{"compound": "Al4Sb2SeTe2", "space_group": "Cc", "method": "r2SCAN+rVV10", "ρ [g/cm³]": 4.27, "energy relative to competing phases [meV atom⁻¹]": 31, "cohesive energy per atom [eV atom⁻¹]": 3.59}
{"compound": "Ca3CdO4", "space_group": "Pm-3m", "method": "DFT (r2SCAN)", "ρ [g/cm³]": 4.55, "energy relative to competing phases [meV atom⁻¹]": 2, "cohesive energy per atom [eV atom⁻¹]": 5.07}
{"compound": "ScTc4Ti2", "space_group": "R-3m", "method": "DFT (r2SCAN)", "ρ [g/cm³]": 8.26, "energy relative to competing phases [meV atom⁻¹]": 31, "cohesive energy per atom [eV atom⁻¹]": 5.90, "D(E_F) [per eV per atom]": 0.55}
{"compound": "AgNb2O6", "space_group": "Pbcn", "method": "DFT (r2SCAN)", "ρ [g/cm³]": 5.82}